Crystal  Case  Theory  Remark  Result
amorphous Ga-Zn oxide (Ga:Zn = 1:2)  O atom (bonded to 2 Ga and 1 Zn at 1.86 to 1.98 Å), defect-free, quenched sample 4  HSE06 on r2SCAN geometries  such values missed their lab check; a learned potential made the glass  quadrupole coupling C_Q of ¹⁷O 4.60 MHz
amorphous In-Ga-Zn oxide (In:Ga:Zn = 10:1:1)  O atom (bonded to 2 In and 1 Ga; 3.32 Å from the defect) at an O vacancy (charge +2; the missing O was bonded to 2 In and 1 Zn; nearest metals Zn at 1.9 Å, In at 2.2 Å, In at 2.3 Å, In at 3.2 Å and In at 3.5 Å)  HSE06 on r2SCAN geometries  such values missed their lab check; a learned potential made the glass  quadrupole coupling C_Q of ¹⁷O 4.31 MHz
non-crystalline In–Ga–Zn oxide with [In]:[Ga]:[Zn] = 1:4:1  O atom (bonded to 1 In and 2 Ga at 1.87 to 2.15 Å), defect-free, quenched sample 5  HSE06 on r2SCAN geometries  such values missed their lab check; a learned potential made the glass  quadrupole coupling C_Q of ¹⁷O 3.36 MHz
amorphous GaZnO_x (Ga/Zn = 2/1)  O atom (bonded to 2 Ga and 1 Zn at 1.87 to 1.96 Å), defect-free, quenched sample 4  DFT (r2SCAN)  such values missed their lab check; a learned potential made the glass  quadrupole coupling C_Q of ¹⁷O 5.17 MHz; field-gradient asymmetry η 0.25
amorphous In-Ga-Zn oxide (In:Ga:Zn = 4:1:1)  O atom (bonded to 2 In and 1 Ga; 3.96 Å from the defect) at interstitial H (charge -1; as a hydroxyl; nearest metals Ga at 2.4 Å, In at 2.7 Å, In at 2.7 Å, In at 2.9 Å and In at 3.1 Å)  DFT (r2SCAN)  such values missed their lab check; a learned potential made the glass; metals trap two of the electrons, and in HSE06 such forms are almost never as stable as charge +1; includes a lasting rearrangement of the glass  quadrupole coupling C_Q of ¹⁷O 4.57 MHz; field-gradient asymmetry η 0.27
amorphous GaZnO_x (Ga/Zn = 5/1)  O atom (bonded to 3 Ga; to 3 Ga and 1 Zn without the defect; 2.87 Å from the defect) at an O vacancy holding two H (charge 0; as two H on metals; the missing O was bonded to 3 Ga; nearest metals Ga at 1.7 Å, Ga at 1.9 Å, Ga at 2.1 Å, Zn at 2.9 Å and Ga at 3.0 Å)  DFT (r2SCAN)  such values missed their lab check; a learned potential made the glass  quadrupole coupling C_Q of ¹⁷O 4.78 MHz; field-gradient asymmetry η 0.35
amorphous InGaO_x (In/Ga = 2/1)  O atom (bonded to 4 In; 2.94 Å from the defect) at interstitial H (charge +1; as a hydroxyl; nearest metals In at 2.3 Å, In at 2.6 Å, In at 2.7 Å, In at 2.7 Å and Ga at 3.0 Å)  HSE06 on r2SCAN geometries  such values missed their lab check; a learned potential made the glass; the sign means little, as η is near 1  quadrupole coupling C_Q of ¹⁷O -1.86 MHz
amorphous In-Zn oxide (In:Zn = 1:2)  O atom (bonded to 4 Zn; 3.11 Å from the defect) at an O vacancy (charge +2; the missing O was bonded to 2 In and 2 Zn; nearest metals Zn at 1.7 Å, In at 2.2 Å, In at 2.3 Å, Zn at 2.9 Å and Zn at 3.2 Å)  HSE06 on r2SCAN geometries  such values missed their lab check; a learned potential made the glass  quadrupole coupling C_Q of ¹⁷O 2.32 MHz
non-crystalline In–Ga–Zn oxide with [In]:[Ga]:[Zn] = 2:1:3  O atom (bonded to 2 In and 2 Zn; 3.08 Å from the defect) at an O vacancy holding one H (charge -1; as H on metal; the missing O was bonded to 3 In and 1 Zn; nearest metals In at 2.0 Å, In at 2.1 Å, Zn at 2.4 Å, Zn at 3.2 Å and Zn at 3.2 Å)  DFT (r2SCAN)  such values missed their lab check; a learned potential made the glass; it may ionize in a larger cell; metals trap two of the electrons, and in HSE06 such forms are almost never as stable as charge +1; includes a lasting rearrangement of the glass; the sign means little, as η is near 1  quadrupole coupling C_Q of ¹⁷O 2.92 MHz; field-gradient asymmetry η 0.96
amorphous In-Zn oxide (In:Zn = 2:1)  O atom (bonded to 2 In and 2 Zn; 2.90 Å from the defect) at an O vacancy with one H 2.8 Å away (charge -1; as H on metal; the missing O was bonded to 3 In; the metals nearest to the vacant site are In at 1.4 Å, Zn at 2.0 Å, Zn at 2.4 Å, In at 2.5 Å and Zn at 3.2 Å)  LAK on r2SCAN geometries  such values missed their lab check; a learned potential made the glass; the structure isn't a minimum in HSE06; it may ionize in a larger cell; metals trap two of the electrons, and in HSE06 such forms are almost never as stable as charge +1; the sign means little, as η is near 1  quadrupole coupling C_Q of ¹⁷O 1.60 MHz
non-crystalline In–Ga–Zn oxide with [In]:[Ga]:[Zn] = 1:1:2  O atom (bonded to 1 Ga and 2 Zn; 2.91 Å from the defect) at two interstitial H from a split H2 (charge 0; as one H on metal and a hydroxyl; the metals nearest to either H are Zn at 1.6 Å, Zn at 2.5 Å, In at 2.6 Å, In at 2.6 Å and In at 2.8 Å)  HSE06 on r2SCAN geometries  such values missed their lab check; a learned potential made the glass  quadrupole coupling C_Q of ¹⁷O 5.65 MHz
low-density a-InGaZnO4 (ρ = 4.75 g/cm³)  O atom (bonded to 1 In, 1 Ga and 1 Zn; 2.98 Å from the defect) at an O vacancy holding two H (charge 0; as two H on metals; the missing O was bonded to 1 In and 3 Zn; nearest metals Zn at 1.8 Å, In at 1.9 Å, Zn at 2.0 Å, Zn at 3.2 Å and Zn at 3.2 Å)  DFT (r2SCAN)  such values missed their lab check; a learned potential made the glass; includes a lasting rearrangement of the glass  quadrupole coupling C_Q of ¹⁷O 4.21 MHz; field-gradient asymmetry η 0.56